Simulation summary

- chemisorbed O on 1 ML Rh/Os(0001): the mean of r²SCAN and BEEF-vdW oxygen adsorption energy (θ = 1/4 ML) -1.86 eV, ΔE_ads(O, 1/4 → 1/2 ML) -1.35 eV, E_ads(O) from 1/2 to 1 ML -0.781 eV, Φ(1/4 ML) − Φ(clean) 0.89 eV, vertical vibrational frequency of oxygen at a coverage of 1/4 monolayer 500 cm-1, surface–subsurface layer swap energy with adsorbed O 0.10 eV atom⁻¹
- O/Al(111) (ε = +5%): the mean of r²SCAN and BEEF-vdW oxygen adsorption energy (θ = 1/4 ML) -4.52 eV, ΔE_ads(O, 1/4 → 1/2 ML) -5.02 eV, E_ads(O) from 1/2 to 1 ML -5.35 eV, Φ(1/4 ML) − Φ(clean) -0.01 eV, vertical vibrational frequency of oxygen at a coverage of 1/4 monolayer 366 cm-1, surface–subsurface layer swap energy with adsorbed O 0.00 eV atom⁻¹
- O/Ti(0001) (ε = -3%): r²SCAN (VASP, free layers: 2, k points: 12, layers: 4) oxygen adsorption energy (θ = 1/4 ML) -6.31 eV, ΔE_ads(O, 1/4 → 1/2 ML) -5.84 eV, E_ads(O) from 1/2 to 1 ML -4.96 eV, Φ(1/4 ML) − Φ(clean) -0.29 eV, vertical vibrational frequency of oxygen at a coverage of 1/4 monolayer 479 cm-1
- O/Rh(111) (ε = -2%): BEEF-vdW (Quantum ESPRESSO) oxygen adsorption energy (θ = 1/4 ML) -1.70 eV, ΔE_ads(O, 1/4 → 1/2 ML) -1.12 eV, Φ(1/4 ML) − Φ(clean) 0.74 eV, vertical vibrational frequency of oxygen at a coverage of 1/4 monolayer 481 cm-1
- chemisorbed O on 1 ML Pd/Ir(111): r²SCAN (our DFT code) oxygen adsorption energy (θ = 1/4 ML) -1.08 eV, Φ(1/4 ML) − Φ(clean) 0.89 eV, vertical vibrational frequency of oxygen at a coverage of 1/4 monolayer 468 cm-1
- oxygen on a monolayer of Ru on Pd(111): PET-MAD (a learned potential) oxygen adsorption energy (θ = 1/4 ML) -4.16 eV, ΔE_ads(O, 1/4 → 1/2 ML) -3.61 eV, E_ads(O) from 1/2 to 1 ML -2.71 eV, vertical vibrational frequency of oxygen at a coverage of 1/4 monolayer 501 cm-1
- oxygen on -4.8%-strained Fe_ML/Pt/Ag(111): BEEF-vdW (Quantum ESPRESSO) oxygen adsorption energy (θ = 1/4 ML) -3.52 eV, ΔE_ads(O, 1/4 → 1/2 ML) -2.91 eV, E_ads(O) from 1/2 to 1 ML -1.65 eV, Φ(1/4 ML) − Φ(clean) 0.50 eV, vertical vibrational frequency of oxygen at a coverage of 1/4 monolayer 401 cm-1
- oxygen on a monolayer of Fe on Ag on Fe(110) at +7% strain: r²SCAN (VASP) oxygen adsorption energy (θ = 1/4 ML) -4.18 eV, ΔE_ads(O, 1/4 → 1/2 ML) -3.33 eV, E_ads(O) from 1/2 to 1 ML -1.54 eV, vertical vibrational frequency of oxygen at a coverage of 1/4 monolayer 291 cm-1
- O/Pt/Pt/V(110) at +2% strain: PET-MAD (a learned potential) oxygen adsorption energy (θ = 1/4 ML) -1.74 eV, ΔE_ads(O, 1/4 → 1/2 ML) -1.20 eV, E_ads(O) from 1/2 to 1 ML 0.277 eV, vertical vibrational frequency of oxygen at a coverage of 1/4 monolayer 418 cm-1
- O/Ag(111) (ε = +3%): PET-MAD (a learned potential) oxygen adsorption energy (θ = 1/4 ML) -1.59 eV, ΔE_ads(O, 1/4 → 1/2 ML) -0.426 eV, E_ads(O) from 1/2 to 1 ML 0.926 eV, vertical vibrational frequency of oxygen at a coverage of 1/4 monolayer 329 cm-1
- O-covered V(110): BEEF-vdW (VASP, free layers: 2, k points: 12, layers: 4) oxygen adsorption energy (θ = 1/4 ML) -4.89 eV, Φ(1/4 ML) − Φ(clean) -0.038 eV
- O/Ru(0001) (ε = +1%): HSE06 (our DFT code) oxygen adsorption energy (θ = 1/4 ML) -2.86 eV, Φ(1/4 ML) − Φ(clean) 0.40 eV
- O/V(1 ML)/Ru(0001) (ε = -3%): r²SCAN (VASP) oxygen adsorption energy (θ = 1/4 ML) -5.98 eV, ΔE_ads(O, 1/4 → 1/2 ML) -4.93 eV, E_ads(O) from 1/2 to 1 ML -3.80 eV, vertical vibrational frequency of oxygen at a coverage of 1/4 monolayer 531 cm-1
- O/Ce(111) (ε = +3%): PET-MAD (a learned potential) oxygen adsorption energy (θ = 1/4 ML) -7.00 eV, ΔE_ads(O, 1/4 → 1/2 ML) -6.63 eV, E_ads(O) from 1/2 to 1 ML -5.59 eV, vertical vibrational frequency of oxygen at a coverage of 1/4 monolayer 188 cm-1
- oxygen on Al_ML/Ti/W(110): PET-MAD (a learned potential) oxygen adsorption energy (θ = 1/4 ML) -5.18 eV, ΔE_ads(O, 1/4 → 1/2 ML) -5.34 eV, E_ads(O) from 1/2 to 1 ML -6.14 eV, vertical vibrational frequency of oxygen at a coverage of 1/4 monolayer 374 cm-1
- O/Pt(111) (ε = -3%): PET-MAD (a learned potential) oxygen adsorption energy (θ = 1/4 ML) -1.87 eV, ΔE_ads(O, 1/4 → 1/2 ML) -0.959 eV, E_ads(O) from 1/2 to 1 ML 0.415 eV, vertical vibrational frequency of oxygen at a coverage of 1/4 monolayer 489 cm-1